DFT results

With r2SCAN+rVV10, we obtain for C10H8Cl2N2O3S2Sb2 (space group No. 2) an energy of formation of -0.2 eV/atom.
Calculations on Na2Li5Sn4 (space group R-3m) with r2SCAN meta-GGA yield an energy of formation of -0.3 eV/atom.